DFT results

r2SCAN+rVV10 run on Zr_W+V_S defect complex in free-standing 2H-WS₂ single layer (remark: a lower bound, as the guest's own compounds aren't counted; not checked against measurements) finished: formation energy of the neutral defect (W-rich, Zr from hcp Zr) = 0.97 eV, formation energy of the neutral defect (S-rich, Zr from hcp Zr) = -0.30 eV
r2SCAN+rVV10 run on Y-substituted m-phase Hf₀.₅Zr₀.₅O₂ (P21/c) with an Y cation fraction of 6.25% and a compensating O-vacancy fraction of 1.56%, clamped to the polar phase's (001) plane at +3% biaxial strain, in its own lowest orientation, one quasi-random Hf15Zr15Y2O63 cell finished: mean Born dynamical charge of Y = 3.91 e, mean Born dynamical charge of Hf = 5.13 e, mean Born dynamical charge of Zr = 5.21 e, mean Born dynamical charge of O = -2.58 e
RPBE on rescaled rev-vdW-DF2 geometries run on Cl substituting for one Ir atom at a depth of 2.3 Å in Al/Ir-terminated IrAl(110), Cl relaxes off the site (remark: the same calculation in rev-vdW-DF2 missed its lab check on pure metals; metastable, as the impurity lies over 1 eV lower away from the site) finished: substitution energy of Cl for Ir (Cl referenced to gas-phase HCl minus ½ H₂, Ir to solid Ir) = 4.74 eV, segregation energy E_seg with respect to the same type of site at a depth of 4.4 Å (negative if this site is favoured) = -1.01 eV
RPBE//rev-vdW-DF2 run on reaction AlH3(N(CH3)3)* → AlH2(N(CH3)3)* + H* on Al/Ni-terminated NiAl(110) precovered with 2.4 acac per nm², 1.64 nm² cell, acac: acetylacetonate finished: E_a from the adsorbed reactant = 0.26 eV, TS energy vs. gas-phase reactant = 0.35 eV
DFT-r2SCAN run on H interstitial close to the Si(001)/Si₃N₄ interface, 1.0 Å into the Si from interface 1, bonded to 1 N at charge +1, bonded to 1 Si at charge -1 (remark: one site in one model; one charge is only metastable; the same calculation in HSE06 missed its lab check) finished: (+1/0) charge transition level above the Si VBM = 0.77 eV
r2SCAN+rVV10 run on t-ZrO₂:La (P42/nmc) with 12.5% La on the cation sublattice and 3.12% charge-compensating V_O on the O sublattice, stress-free, one quasi-random Zr28La4O62 cell (remark: this method missed its lab check) finished: average low-frequency dielectric constant at constant strain = 40.7, lowest principal static dielectric constant at constant strain = 25.1, middle principal static relative permittivity at fixed strain = 38.7, highest principal component of the static clamped-strain permittivity = 58.3
DFT-HSE06 run on magnesia, interstitial Co atom, with the pure elements as reservoirs (remark: a lower state may be missing; a hybrid suits this metal reservoir poorly; not checked against measurements) finished: formation energy at the VBM for charge state -1 = 15.12 eV
r2SCAN+rVV10 run on otherwise H-terminated Si(001)-(2×1), reaction CH3* + H* → CH4(g) (recombinative desorption) at the two atoms of one dimer (Si-CH3 and Si-H), 2.36 nm² cell finished: d(C–H) at the TS (bond formed) = 1.38 Å, transition-state interatomic distance of the Si–C bond broken in the reaction = 2.13 Å, transition-state interatomic distance of the Si–H bond broken in the reaction = 2.00 Å, lower bound on the imaginary mode frequency at the first-order saddle point = 1220 1/cm
transition-state theory on rev-vdW-DF2//r2SCAN+rVV10 (no better than guessing on published processes) run on bare W(110) against amorphous Si₃N₄ having 4.3 NH₂ and 4.3 NH sites per nm², initial uptake of MoOF4 after the inhibitor bis(dimethylamino)dimethylsilane (100 Pa; a full layer wherever it stays), precursor at 10 Pa (remark: this method missed its lab check on sticking probabilities; first steps on ideal surfaces, not a film's selectivity; one patch of a glass that a learned potential made; the slab has a lower form; this approach missed its lab check on selectivity; uptake on W(110) is rough) finished: log10 of the uptake rate ratio of W(110) to Si₃N₄ at 250 °C = 0.0, log10 of the uptake rate ratio of W(110) to Si₃N₄ at 400 °C = -0.2, log10 of the uptake rate ratio of W(110) to Si₃N₄ at 550 °C = 0.2
rev-vdW-DF2//r2SCAN+rVV10 run on (2×1)-O/W(110) with 1/2 ML of O at 3-fold sites, reaction Hf(NMe2)4 → C8H23HfN4* + H* (by C-H scission, on the surface's metal atoms; Hf(NMe2)4 = tetrakis(dimethylamido)hafnium), 1.13 nm² cell (remark: r2SCAN+rVV10 missed its lab check on barriers) finished: transition-state energy referenced to the reactants at infinite separation = -1.90 eV
PBE0-D3(BJ)/SMD//B3LYP-D4 run on aqueous cleavage of the Si-N bond of Si(SiH3)(NH2)2-NHSiH3 (a cluster model of silicon-rich nitride) by F⁻, 3 further explicit waters, etchant at 1 mol/L, associative path (remark: this method missed its lab check; the vibrations don't confirm a saddle; ωB97M-V's Si-N barriers are far below those from measured etch rates) finished: maximum Gibbs energy rise from the reactants or any minimum to a later transition state at 25 °C = 79.3 kJ mol⁻¹, log10 of the reaction rate per bond in 1/s from the Eyring equation at 25 °C with 1 M etchant = -1.1
DFT-PBEsol run on indium(III) arsenide, Fe-on-In substitution, neutral, 5 unpaired electrons (remark: the host's gap nearly or wholly closes in this functional) finished: harmonic iron–arsenic stretch constant for the 4 closest arsenic atoms = 4.7 eV/Å²
RPBE//rev-vdW-DF2 run on Hdmap adsorbed on Al-terminated θ-CuAl2(001), Hdmap: 1-dimethylamino-2-propanol (remark: the same calculation in rev-vdW-DF2 missed its lab check) finished: adsorption energy E_ads (negative = bound) = -0.09 eV, formation energy w.r.t. CH₄(g) + H₂O(g) + NH₃(g) + H₂(g) = 5.55 eV
ωB97M-V/SMD//B3LYP-D4 run on Si–Si bond rupture in aqueous medium with HF as the etching species (silicon represented by the cluster Si(SiH₃)(OH)₂–SiH₃), 3 further explicit waters, etchant at 1 mol/L, associative path (remark: this method missed its lab check; the change with temperature is unreliable) finished: maximum Gibbs energy rise from the reactants or any minimum to a later transition state at 80 °C = 81.2 kJ mol⁻¹, log10 of the reaction rate per bond in 1/s from the Eyring equation at 80 °C with 1 M etchant = 0.9
HSE06 (partly with r2SCAN force constants) + T-matrix and Boltzmann transport run on BN (F-43m), Zr on B's site, charge +1, no free-carrier scattering, 1e20 defects/cm³ (remark: the same calculation in r2SCAN missed its lab check on dopants that give free carriers; the defect's scattering is probably a little low; from a small supercell, whose images affect the defect strongly) finished: average phonon-defect scattering rate at 3 THz = 9.1 ns⁻¹, average phonon-defect scattering rate at 4 THz = 380 ns⁻¹, average phonon-defect scattering rate at 6 THz = 100 ns⁻¹, average phonon-defect scattering rate at 8 THz = 68 ns⁻¹, average phonon-defect scattering rate at 12 THz = 110 ns⁻¹, average phonon-defect scattering rate at 16 THz = 130 ns⁻¹
DFT-HSE06 run on zircon-type hafnium orthosilicate, Si-on-Hf antisite defect, charge -1, spin 1/2, about C1 symmetry, nucleus: O with 2 Si at 1.67 to 1.78 Å and 1 Hf at 2.22 Å, 1.78 Å from the atom with the most spin finished: ¹⁷O HFC principal value A_ii (lowest in magnitude) = -13.8 MHz, ¹⁷O principal hyperfine coupling constant (middle by magnitude) = -13.9 MHz, principal component of A(¹⁷O) with the largest absolute value = -31.9 MHz, core-polarization contribution to the ¹⁷O isotropic hyperfine coupling constant = 4.29 MHz
HSE06-D3(BJ)//r2SCAN+rVV10 run on amorphous TiO₂ surface with an OH density of 4.1 nm⁻², reaction MoCl5 → MoCl4* + Cl* at a full inhibitor layer of trimethoxy(propyl)silane (bound by Si(nPr)(OMe)3 + H* → SiC5H13O2* + CH4O; 2.0 per nm²), 1.46 nm² cell (remark: not checked against measurements; from a constrained structure, not a true saddle; one patch of a glass that a learned potential made; the true top may be higher) finished: transition-state energy referenced to the reactants at infinite separation = -1.13 eV, shift of the transition-state energy by the inhibitor, inhibited less uninhibited surface, each at its best site = 0.44 eV
optB88-vdW//rev-vdW-DF2 run on the reaction NH3* + F* → NH2* + HF* on Rh(111) precovered with 6.0 N per nm², 1.01 nm² cell (remark: the same calculation in rev-vdW-DF2 missed its lab check on clean surfaces' barriers; the layer has a lower arrangement that the search missed; a lower minimum lies just before the saddle) finished: activation energy E_a (reference: reactants adsorbed separately) = 0.95 eV
transition-state theory on optB88-vdW//r2SCAN+rVV10 run on clean (0001) surface of ruthenium, reaction [C5HF6O2]* + HfCp(NMe2)3 → NMe2* + [C5HF6O2]Hf(C5H5)(NMe2)2* (HfCp(NMe2)3 = (cyclopentadienyl)tris(dimethylamido)hafnium) at a full inhibitor layer of hexafluoroacetylacetone (enol) (bound by Hhfac → C5HO2F6* + ½ H2; 2.5 per nm²), 1.57 nm² cell, gas at 10 Pa (remark: not checked against measurements; from a constrained structure, not a true saddle; the final products' energy is unknown; with estimated vibrations) finished: log10 of the net rate per site in s⁻¹ at 150 °C, for this reaction in the absence of competing ones = -40.7, log10 of the net rate per site in s⁻¹ at 250 °C, for this reaction in the absence of competing ones = -34.2, log10 of the net rate per site in s⁻¹ at 350 °C, for this reaction in the absence of competing ones = -29.8
ωB97M-V/SMD//B3LYP-D4 run on first intermediate in the aqueous oxidation of the Si-Si bond of SiH2(OH)-Si(GeH3)3 (a cluster model of SiGe) by H2O2, 3 further explicit waters, etchant at 1 mol/L, multistep oxidation; at this point: adduct finished: Wiberg bond index of the Si–Si bond to the leaving group = 0.85, central Si atomic charge (IAO) = 0.97 e, q_IAO(leaving Si) = -0.10 e
HSE06 (relaxed in HSE06) run on interstitial hydrogen in low-density amorphous InGaZnO₄ (5.24 g/cm³), mean over samples (remark: a learned potential made the glass; not checked against measurements; the RPA puts such levels lower in energy; some of its traps are shallow in r2SCAN, and may ionise in a larger cell) finished: E_C − ε(+1/-1) with each charge state at its lowest-energy site = -0.24 eV
a collision-limit estimate on ωB97M(2)//PBE0-D3(BJ) run on gas-phase reaction SeCl → Se + Cl (remark: not checked against measurements) finished: log10 of the upper-bound first-order rate constant (s⁻¹) in the high-pressure limit at 200 °C = -13.9, log10 of the upper-bound first-order rate constant (s⁻¹) in the high-pressure limit at 300 °C = -8.9, log10 of the upper-bound first-order rate constant (s⁻¹) in the high-pressure limit at 400 °C = -5.3
ωB97M-V//PBE0-D3(BJ) run on gas-phase reaction RuCpH(CO)2 → RuCp(CO)2 + H (remark: not checked against measurements) finished: BDE at 298 K = 313.5 kJ mol⁻¹, ΔG_r at 298 K and 1 bar = 278 kJ mol⁻¹, ΔG_r at 500 K and 1 bar = 253 kJ mol⁻¹, ΔG_r at 700 K and 1 bar = 228 kJ mol⁻¹
HSE06 on r2SCAN geometries run on silicon carbide (P6₃mc, hexagonal), interstitial Si at the C core of the basal 90° Shockley partial, 4H polytype, Burgers vector 1/3⟨1-100⟩, line along ⟨11-20⟩, glide plane (0001), core structure: glide set, with the double-period reconstruction, one defect per 12.3 Å of line (remark: not checked against measurements) finished: (+3/+2) transition level above the bulk valence band maximum for the defect in bulk material = 0.87 eV, (+2/0) transition level above the bulk valence band maximum for the defect in bulk material = 2.17 eV